Calculations on intermetallic Co4Ni3Cu (space group #47) with DFT-PBE yield an average volume per atom of 11.0 Å³/atom.